rev-vdW-DF2 run on reaction Hf(N(CH3)2)2(NH)* → Hf(N(CH3)2)(NH)* + N(CH3)2* on Hf/N-terminated HfN(100) (remark: the program warned about an electronic state) finished: Hf-N distance in the transition state (breaking bond) = 3.47 Å, magnitude of the transition state's imaginary frequency (rigid slab) = 79 cm-1, net Bader charge on the adsorbate in the transition state = -0.92 e, zero-point correction to the forward barrier = -0.07 eV